Computed values

Calculations on In2CdGeO6 [P-6m2, hexagonal] with LDA yield a density of states within about 0.2 eV of the Fermi level of 0.080 states/eV per atom.

Calculations on MgZnO2 [R-3m] (-1.5% biaxial strain in the (0001) plane) with rev-vdW-DF2 yield a volume of 9.7 Å³/atom.

Calculations on YCs2AsSe [P-6m2, hexagonal] (uniaxial strain ∥ [11-20]: +2.4%) with PBEsol yield a volume of 42.5 Å³/atom.

Calculations on wurtzite gallium monoarsenide [P63mc, hexagonal] (ε = +3.6% along [11-20], all other strain components zero) with GFN1-xTB (tight binding) yield a lowest optical phonon at the zone centre (negative if imaginary) of 48.64 cm⁻¹.

With PET-OMat-S (machine-learned potential), we obtain for PdPtNb2Si2 [Pmn21, orthorhombic] ((001)-plane biaxial strain: +1%) an energy relative to the unstrained cell of 3.186 meV/atom and a mean in-plane stress, positive in tension of 3.283 GPa.

With PBE+U, we obtain for Eu3SrF4Br4 [P4mm] a net magnetic moment of 1.75 μB/atom.

Calculations on ordered TiSi0.75Ge0.25 [Cmmm, orthorhombic] with LDA yield a lattice constant a of 7.194 Å, a lattice constant b of 8.403 Å, a lattice constant c of 3.748 Å, a density of 5.106 g/cm³ and a mean distance to the nearest neighbour of 2.588 Å.

With rev-vdW-DF2, we obtain for GaBiSe2Te [P3m1, trigonal] a density of states within about 0.4 eV of the Fermi level of 0.254 states/eV per atom.

With GLLB-SC, we obtain for GaAl2In3P3As3 [Cm, monoclinic] (uniaxial strain ∥ [001]: -1%) a hole mass (harmonic mean over directions) of 0.232 m_e.

With PBEsol, we obtain for TiSiO4 (titanium orthosilicate) [Cmmm, orthorhombic] a bulk modulus of 257 GPa.

With PBE, we obtain for Ge2STe [Cm] a mean electron effective mass of 0.19 m_e.

With PBE, we obtain for ordered Hf0.75Ti0.25O2 [Cmmm, orthorhombic] a formation energy of -3.21 eV/atom.

With PET-OMat-S (machine-learned potential), we obtain for CuPdP [P-62m, hexagonal] a volume of 13.7 Å³/atom.

With PBEsol, we obtain for t-hafnium(IV) oxide (remark: doubtful) a static dielectric constant of 61.4. As measured, HfO2 (phase not stated) has a static permittivity of 25 (298 K).

Calculations on NbTaRuCo5 [Pmm2] (at 7.5 GPa) with PBEsol yield a volume of 11.7 Å³/atom.

Calculations on Mg2ZnO3 [Immm] (-1.6% biaxial strain in the (010) plane) with PBEsol yield a lowest optical phonon at the zone centre (negative if imaginary) of 175.1 cm⁻¹ and a mean electronic relative permittivity of 3.744.

With PBEsol, we obtain for Sn2NiAg5 [Pmmn, orthorhombic] ((100)-plane biaxial strain: -0.8%) a lattice constant a of 4.692 Å, a lattice constant b of 5.700 Å, a lattice constant c of 10.19 Å, a density of 10.18 g/cm³, a mean distance to the nearest neighbour of 2.804 Å and a shortest distance from Ag to its first shell of neighbours of 2.796 Å.

With PBE, we obtain for ordered Ga0.125Al0.875As [P-4m2, tetragonal] ((001)-plane biaxial strain: +3%) a volume of 24.3 Å³/atom.

Calculations on ordered In0.5Ga0.5Sb [P3m1, trigonal] ((0001) plane strained biaxially by -3%, remaining dimensions unchanged) with PBE yield an energy relative to the unstrained cell of 19.81 meV/atom and a mean in-plane stress, positive in tension of -3.367 GPa.

Calculations on AlKTe2 [I4/mcm, tetragonal] ((001)-plane biaxial strain: +1%) with BLYP+D3 yield a theoretical smallest direct gap of 1.778 eV.

With vdW-DF-cx, we obtain for CaKCO3F [P-6m2, hexagonal] ((0001)-plane biaxial strain: -2%) (remark: doubtful) a hole mass (harmonic mean over directions) of 1.323 m_e.

Calculations on MoTiN2 [P3m1, trigonal] ((0001) plane strained biaxially by -3%, remaining dimensions unchanged) with PBE yield a net magnetic moment of 0.03 μB/atom.

Calculations on Ge4SeS3 [Pm] with PBE yield a density of 4.489 g/cm³ and a mean distance to the nearest neighbour of 2.555 Å.

Calculations on Zn2NiLa [Cmmm, orthorhombic] (uniaxial strain ∥ [010]: +3.6%) with MACE-MPA-0 (machine-learned potential) yield an energy relative to the unstrained cell of 4.111 meV/atom and a uniaxial stress, positive in tension of 1.783 GPa.